{"compound": "orthorhombic Fe₃Ir₃Co₈", "space_group": "Cmmm, #65", "system": "+3% uniaxial strain along [010]", "method": "PBEsol", "DOS within ~0.4 eV of EF [states/eV per atom]": 1.263, "spin polarisation in the vicinity of the Fermi level [%]": -22.61, "maximum atom-resolved spin moment [μB]": 2.610, "energy difference ΔE with respect to the unstrained lattice [meV/atom]": 5.868, "stress along the uniaxial loading direction (positive for tension) [GPa]": 5.745}
{"compound": "trigonal InBi₄Se₇", "space_group": "P3̄m1, #164", "system": "+2% biaxial strain in the (0001) plane, other dimensions held", "method": "r2SCAN+rVV10", "remark": "doubtful: the average over energy may be far from the value at the Fermi level itself, and can even change the other way", "DOS within ~0.4 eV of EF [states/eV per atom]": 0.242}